RbIn2PuI6 [R3]
functional: r²SCAN+rVV10
net magnetic moment μ: 0.00 μB/atom

MnGa2AlS6 [C2/c]
functional: r2SCAN
net magnetic moment μ: 0.00 μB/atom